Calculated properties

Calculations on Sc$_3$Al$_2$InN$_6$ (Pmm2) with r²SCAN yield a conduction-band effective mass of 0.45 m₀.